DFT results

Crystal; Space group; System; Functional; Result
CrNi3; R-3m, #166; -; DFT (PBE); "lattice constant a 2.490 Å; lattice constant c 24.60 Å; density 8.601 g/cm³; mean distance to the nearest neighbour 2.490 Å; shortest distance from Ni to its first shell of neighbours 2.490 Å; longest distance from Ni to its first shell of neighbours 2.515 Å"
Mo2SSe3; P3m1, #156; +2% biaxial strain parallel to (0001); rev-vdW-DF2; volume 20 Å³/atom